Computed values

HSE06 with spin-orbit coupling where it matters, averaged at 300 K, over all directions gives Ag2ZnGeTe4 [I-4] an average hole effective mass (HSE06) of 0.34 m₀.